Simulation summary

compound; space group; method; remark; ΔHf [eV atom⁻¹]; experimental value
Ca2CuF8; C2/m; GAM; doubtful: it includes the strain energy of another functional's geometry; -2.54; -
Ca2ZnNAs; P21/m; WC; doubtful: it includes the strain energy of another functional's geometry; -1.05; -
tetragonal PdNb; P4/mmm; DFT-r2SCAN; -; -0.31; -
tetragonal Ru3W; I4/mmm; DFT-HSE06; doubtful: it includes the strain energy of another functional's geometry; -0.01; -
monoclinic AlScO3; P2_1/m; DFT-HSE06; -; -3.44; -
monoclinic Ru16SiGe; C2/m; SOGGA; doubtful: it includes the strain energy of another functional's geometry; 0.02; -
rhombohedral Ti2Ta5C7; R-3m; DFT-PBEsol; -; -0.77; -
IrZnGa; P-62m; r2SCAN+SOC; doubtful: it includes the strain energy of another functional's geometry; -0.31; -
trigonal PtI3; P321; MACE-MPA-0 (machine-learned potential); -; -0.20; Pt2I6 (phase not stated): formation enthalpy = -168 kJ/mol
rhombohedral CrSc3S6; R-3; DFT-r2SCAN; -; -1.89; -
TaPt2Se2S3Te; Cm; rev-vdW-DF2; -; -0.52; -
monoclinic AuScBaTe3; P2_1/m; DFT-HSE06; -; -1.33; -